First-principles data

Within r2SCAN+rVV10, triclinic C$_8$H$_{15}$AlN$_4$O$_8$P$_2$ (P$\bar{1}$) is found to have a calculated band gap of 4.8 eV.